At the r²SCAN level, Sc5OsPb3 (P63/mcm) shows a density of 8.36 g/cm³, an energy above competing phases of 24 meV/atom, a cohesive energy of 4.61 eV/atom and a states at Fermi level of 0.57 per eV per atom.

At the r²SCAN level, AgGa$_{3}$Y$_{2}$ (P3m1) shows a density of 6.56 g/cm³, an energy above competing phases of 27 meV/atom, a cohesive energy of 3.92 eV/atom and a states at Fermi level of 0.21 per eV per atom.

At the r²SCAN level, MnOPY (P4/nmm) shows a density of 4.90 g/cm³, an energy above competing phases of -52 meV/atom and a cohesive energy of 5.60 eV/atom.

According to r2SCAN+rVV10, alpha-KNO$_{3}$ has a density of 2.26 g/cm³, an energy above competing phases of 7 meV/atom and a cohesive energy of 3.96 eV/atom. Experiment gives it a density of 2.11 g/cm³ (saltpeter, 283.8 K) and a cohesive energy of 1804.1 kJ/mol (enthalpy of atomisation at 298 K).